Simulation summary

1. Li2Si4O9 [P21/c, No. 14]: DFT (r2SCAN) ρ 2.46 g/cm^3, crystal binding energy relative to isolated atoms 6.04 eV atom⁻¹
2. CdCO2I2 [P-1]: r2SCAN+rVV10 net magnetization 0.0 μB per atom
3. Ni5Ge3 [I4/mmm]: DFT (r2SCAN) K0 175 GPa
4. Zn2AsCl [I-42d, No. 122], Li incorporated on the Zn sublattice: the study of a defect (r2SCAN+rVV10, against HSE06's band edges, with one trapped carrier's self-interaction removed) dopant E_form (mid-gap Fermi level) 1.43 eV
5. LiW3O9F [Cc]: DFT (r2SCAN) ρ 6.71 g/cm^3, formation energy with respect to competing phases 22 meV/atom, crystal binding energy relative to isolated atoms 6.12 eV atom⁻¹; vs measured: LiW3O9F (orthorhombic bronze): density = 6.79 g/cm³ (X-ray density)
6. NdCo4B4 [P42/n, No. 86]: DFT (r2SCAN) (remark: 4f moments left out; the magnetic order is undecided) highest magnetic moment on any atom 0.57 μB, spontaneous magnetization 0.00 T, Fermi-level spin polarization magnitude 0.00 %, energetic preference for ferromagnetism over the lowest-lying alternative ordering -3 meV per magnetic atom
7. Li4Bi3SbSe8 [R-3m, No. 166]: r2SCAN+rVV10 ρ 6.18 g/cm^3, formation energy with respect to competing phases 3 meV/atom, crystal binding energy relative to isolated atoms 3.20 eV atom⁻¹
8. WCo2Ru [Cmcm, No. 63]: DFT (r2SCAN) ΔHf 0.0 eV atom⁻¹
9. MgFe2O3 [C2/c, No. 15]: r2SCAN+U ΔHf -2.0 eV atom⁻¹
10. ordered InAs0.6P0.4 [Imm2, No. 44]: DFT (r2SCAN) net magnetization 0.0 μB per atom
11. Ti3NiSi3 [C2/m], (113) surface, no spin: DFT (r2SCAN) E_vac − EF 4.6 eV
12. TlLa2SbO6 [P21/c, No. 14]: G0W0@r2SCAN calculated G₀W₀ gap 4.74 eV
13. Ga2Al2GeSb2Te [P222, No. 16]: DFT (r2SCAN) rigidity modulus 33 GPa, Young's modulus (Y) 82 GPa
14. CaMg2PN [Imma, No. 74]: DFT (r2SCAN) average volume per atom 17 A^3/atom
15. ScNi3 [P-4m2], (110) surface: DFT (r2SCAN) γ_surf 2.1 J/m^2
16. Ba2SrZrW2O5N4 [Cc], (010) surface: r2SCAN+rVV10 ionisation energy I at the semilocal level 1.41 eV, electron affinity (semilocal DFT) 0.20 eV